Calculated properties

Crystal  Case  Functional  Remark  Result
Pca2_1 ZrO2:(Y,Ti) with 12.5% Y and 6.25% Ti on the cation sublattice and 3.12% charge-compensating V_O on the O sublattice  mechanically free, single Zr26Y4Ti2O62 SQS, monodomain, long axis as 1, polarization as 3, sign of P taken from the fluorite reference  LDA  not checked against measurements; the polar phase is strongly distorted  elastic tensor component C11 351 GPa; elastic tensor component C22 393 GPa; elastic tensor component C33 382 GPa; elastic tensor component C23 136 GPa; elastic tensor component C13 116 GPa; elastic tensor component C12 148 GPa
Mg/Zr co-substituted wurtzite Al0.75Sc0.25N with cation-site fractions of 4.17% Mg and 4.17% Zr  zero stress, single Al32Sc12Zr2Mg2N48 SQS, monodomain state  r2SCAN+rVV10  not checked against measurements  elastic tensor component C11 312 GPa; elastic tensor component C12 147 GPa; elastic tensor component C13 131 GPa; elastic tensor component C33 224 GPa; elastic tensor component C44 100 GPa
polar orthorhombic (Pca21) ZrO2 with La on 12.5% of the cation sites, Si on 6.25% of the cation sites and compensating vacancies on 3.12% of the O sites  stress-free, one quasi-random Zr26La4Si2O62 cell, single domain, axis 1 the long one and 3 along the polarization as counted from fluorite  LDA  not checked against measurements; the polar phase is strongly distorted  elastic tensor component C11 290 GPa; elastic tensor component C22 322 GPa; elastic tensor component C33 312 GPa; elastic tensor component C23 125 GPa; elastic tensor component C13 110 GPa; elastic tensor component C12 127 GPa
wurtzite AlN doped with 16.7% La on the cation sites  (0001) film, -1% biaxial strain, one Al40La8N48 SQS, single-domain  r2SCAN+rVV10  not checked against measurements  elastic tensor component C11 297 GPa; elastic tensor component C12 145 GPa; elastic tensor component C13 108 GPa; elastic tensor component C33 324 GPa; elastic tensor component C44 77 GPa
wurtzite Al0.83Sc0.17N doped with 16.7% In on the cation sites  zero stress, single Al32Sc8In8N48 SQS, monodomain state  r2SCAN+rVV10  not checked against measurements  elastic tensor component C11 315 GPa; elastic tensor component C12 139 GPa; elastic tensor component C13 120 GPa; elastic tensor component C33 282 GPa; elastic tensor component C44 92 GPa
Sr/Sn co-substituted wurtzite AlN with cation-site fractions of 4.17% Sr and 4.17% Sn  zero stress, single Al44Sr2Sn2N48 SQS, monodomain state  PBEsol  not checked against measurements  elastic tensor component C11 337 GPa; elastic tensor component C12 130 GPa; elastic tensor component C13 107 GPa; elastic tensor component C33 319 GPa; elastic tensor component C44 98 GPa
wurtzite GaN doped with 25% La on the cation sites  zero stress, single Ga36La12N48 SQS, monodomain state  r2SCAN  not checked against measurements  elastic tensor component C11 219 GPa; elastic tensor component C12 109 GPa; elastic tensor component C13 98 GPa; elastic tensor component C33 244 GPa; elastic tensor component C44 54 GPa
polar orthorhombic (Pca21) ZrO2 with Sr on 3.12% of the cation sites and compensating vacancies on 1.56% of the O sites  (111) film at +2% biaxial strain, one quasi-random Zr31SrO63 cell, single domain, axis 1 the long one and 3 along the polarization as counted from fluorite  LDA  not checked against measurements  elastic tensor component C11 325 GPa; elastic tensor component C22 362 GPa; elastic tensor component C33 361 GPa; elastic tensor component C23 120 GPa; elastic tensor component C13 107 GPa; elastic tensor component C12 132 GPa
wurtzite GaN with 8.33% Mg on the cation sublattice and 8.33% O on the anion sublattice  zero stress, single Ga44Mg4N44O4 SQS, monodomain state  PBEsol  not checked against measurements  elastic tensor component C11 320 GPa; elastic tensor component C12 125 GPa; elastic tensor component C13 93 GPa; elastic tensor component C33 347 GPa; elastic tensor component C44 84 GPa
ZrO2 (polar orthorhombic Pca2₁) doped with Gd on 6.25% of the cation sublattice and charge-balanced by vacancies on 1.56% of O sites  single-domain (111) epitaxial film at +2% in-plane biaxial strain, single Zr30Gd2O63 SQS, 1 ∥ long axis, 3 ∥ polarization defined relative to the fluorite phase  r2SCAN  not checked against measurements  elastic tensor component C11 262 GPa; elastic tensor component C22 357 GPa; elastic tensor component C33 363 GPa; elastic tensor component C23 114 GPa; elastic tensor component C13 72 GPa; elastic tensor component C12 95 GPa
cation-codoped polar orthorhombic HfO2 containing Lu (6.25% of cation sites) and Ta (6.25% of cation sites)  mechanically free, single Hf28Lu2Ta2O64 SQS, monodomain, long axis as 1, polarization as 3, sign of P taken from the fluorite reference  r2SCAN  not checked against measurements  elastic tensor component C11 376 GPa; elastic tensor component C22 410 GPa; elastic tensor component C33 402 GPa; elastic tensor component C23 132 GPa; elastic tensor component C13 109 GPa; elastic tensor component C12 143 GPa
wurtzite GaN with Ca on 12.5% of the cation sites and Sn on 12.5% of the cation sites  stress-free, one quasi-random Ga36Ca6Sn6N48 cell, single domain  PBEsol  not checked against measurements; the gap is narrow, which makes responses unsure  elastic tensor component C11 265 GPa; elastic tensor component C12 116 GPa; elastic tensor component C13 95 GPa; elastic tensor component C33 266 GPa; elastic tensor component C44 70 GPa